Calculated properties

ZrTiN2 (P-6m2) (-0.75% biaxial strain in the (0001) plane) was studied in DFT (r2SCAN), where its minimum optical phonon frequency ω_min at the Γ point (imaginary modes negative) equals 209.8 cm⁻¹.
Within MACE-MPA-0 (machine-learned potential), Li2MnSnS4 (I-42m) is found to have a minimum optical phonon frequency ω_min at the Γ point (imaginary modes negative) of 100.4 cm⁻¹.
Within MACE-MPA-0 (machine-learned potential), LaGd3S6 (P3m1) is found to have a minimum optical phonon frequency ω_min at the Γ point (imaginary modes negative) of 44.12 cm⁻¹.
Within DFT-PBE, K2CdSiSe4 (I-4) (uniaxial strain ε = +1.5% along [110]) is found to have a minimum optical phonon frequency ω_min at the Γ point (imaginary modes negative) of 35.14 cm⁻¹.
InAlSb2 (P3m1) (+2% uniaxial strain along [11-20], other dimensions held) was studied in DFT (r2SCAN), where its minimum optical phonon frequency ω_min at the Γ point (imaginary modes negative) equals 40.44 cm⁻¹.
Within DFT-PBEsol, ordered KCl0.5Br0.5 (R-3m) ((0001) in-plane biaxial strain of +2.25%) is found to have a minimum optical phonon frequency ω_min at the Γ point (imaginary modes negative) of 84.89 cm⁻¹.
CaZnSn2O6 (R3) was studied in rigid-ion Morse (force field), where its minimum optical phonon frequency ω_min at the Γ point (imaginary modes negative) equals 122.6 cm⁻¹.
Within non-SCC DFTB (tight binding), 3C-silicon carbide (F-43m) ((001) in-plane biaxial strain of -1%) is found to have a minimum optical phonon frequency ω_min at the Γ point (imaginary modes negative) of 800.0 cm⁻¹.